aqueous species Sn(C₂H₇O₇P₂)(H₂O)₄⁺, roughly square pyramidal, singlet, ligand bound by 1 phosphoryl O, protonated at alcohol O and phosphoryl O ×3; ligand, in any protonation state: 1-hydroxyethane-1,1-diphosphonate; ωB97M-V/SMD//B3LYP-D4 with no outer waters; Sn partial atomic charge (IAO) 1.19 e; IAO group charge of 1-hydroxyethane-1,1-bisphosphonate -0.65 e; ⟨q_IAO⟩ of the H₂O ligands 0.11 e; partial charge on the most positive H atom from intrinsic atomic orbital analysis 0.447 e